ReTc$_5$Sn$_2$As$_{12}$ (No. 36) (gap: HSE06, wavelength: 2000, thickness: 500) was studied in r²SCAN+rVV10 with independent particles and HSE06's gap, where its spread of the absorption onset energy E$_{onset}$ between polarisations equals 0.15 eV, its α(2000 nm) equals 0.00 per μm, its theoretical maximum solar cell efficiency for a film 500 nm thick equals 25.5 % and its ε$_∞$ (IPA) equals 22.45.
SnMoO$_3$F$_2$ (No. 1) (gap: G0W0, wavelength: 589, thickness: 500) was studied in r²SCAN with independent particles and G0W0's gap, where its spread of the absorption onset energy E$_{onset}$ between polarisations equals 0.23 eV, its α(589 nm) equals 0.00 per μm, its theoretical maximum solar cell efficiency for a film 500 nm thick equals 0.0 %, its ε$_∞$ (IPA) equals 3.92 and its Abbe number equals 24.0.
BaS$_2$ (No. 140) (gap: HSE06, wavelength: 589, thickness: 500) was studied in r²SCAN with independent particles and HSE06's gap, where its spread of the absorption onset energy E$_{onset}$ between polarisations equals 0.29 eV, its α(589 nm) equals 0.00 per μm, its theoretical maximum solar cell efficiency for a film 500 nm thick equals 4.5 % and its ε$_∞$ (IPA) equals 4.89.